Computed values

Ti2MoRh9 [P4/mmm], neutral Ti vacancy, 48-atom cell; r2SCAN; density of states within about 0.4 eV of the Fermi level 0.781 states/eV per atom
HfTiIr4Zn2 [P4/mmm], Zr substituting for Ti, 1 in 4; r²SCAN+rVV10 (remark: doubtful: the average over energy may be far from the value at the Fermi level itself, and can even change the other way); density of states within about 0.4 eV of the Fermi level 0.168 states/eV per atom
Fe₆Al₂B [P-62m], neutral iron-on-aluminum antisite, periodic cell with 27 atoms; PBEsol; density of states within about 0.4 eV of the Fermi level 0.801 states/eV per atom; spin polarisation near the Fermi level -28.54 %; net spin moment of the cell 38.78 μB; largest spin moment on one atom 2.267 μB
Zr₂Se₃Te [Cm]; LDA; density of states within about 0.4 eV of the Fermi level 0.196 states/eV per atom
LaYSeS [R3m]; r2SCAN; density of states within about 0.4 eV of the Fermi level 0.439 states/eV per atom
TaMn₃ [P3m1], neutral missing tantalum atom (next to 12 Mn and 4 Ta), periodic cell with 36 atoms; GAM (remark: not the ground state; doubtful); density of states within about 0.4 eV of the Fermi level 1.041 states/eV per atom; spin polarisation near the Fermi level -11.49 %; net spin moment of the cell 31.22 μB; largest spin moment on one atom 3.474 μB
Pt₅Zn [P4/mmm], nickel dopant on a platinum site (site 2 of 3), on 1 of 20 sublattice sites; PBEsol; density of states within about 0.4 eV of the Fermi level 1.103 states/eV per atom
Co₃Ni₂O₈ [C2/m]; vdW-DF; density of states within about 0.4 eV of the Fermi level 0.594 states/eV per atom; spin polarisation near the Fermi level -4.18 %; largest spin moment on one atom 1.179 μB
SrCuMnTe3 [P21/m]; HISS; density of states within about 0.4 eV of the Fermi level 0.384 states/eV per atom; spin polarisation near the Fermi level 73.40 %; largest spin moment on one atom 4.572 μB
Au5Ag [P-6m2]; TASK; density of states within about 0.4 eV of the Fermi level 0.253 states/eV per atom
NbPd8 [I4/mmm]; PBEsol; density of states within about 0.4 eV of the Fermi level 0.818 states/eV per atom
Hf2Fe7 [C2/m], neutral Hf vacancy, 36-atom cell; optPBE-vdW; density of states within about 0.4 eV of the Fermi level 1.014 states/eV per atom; spin polarisation near the Fermi level -19.13 %; net spin moment of the cell 55.2 μB; largest spin moment on one atom 2.354 μB